Formula & System & Functional & Remark & Increase in s-electron count within the atomic sphere relative to the same atom without the defect \\
\hline
a-InZnO (In:Zn = 2:1) & In atom (with a share of the trapped electrons; neighbours O at 2.11, 2.17, 2.20, 2.27 and 2.34 Å; nearest metal In at 2.87 Å; 2.09 Å from the defect) at an O vacancy (charge 0; the missing O was bonded to 3 In; nearest metals In at 1.7 Å, In at 2.1 Å, In at 3.4 Å, In at 3.6 Å and In at 3.8 Å) & r2SCAN meta-GGA & a learned potential made the glass; it may ionize in a larger cell & 0.07 \\